DFT results

lacunar spinel GaTa₄Se₈ was studied in GGA-PBEsol, where its formation energy from the elements equals -0.8 eV/atom.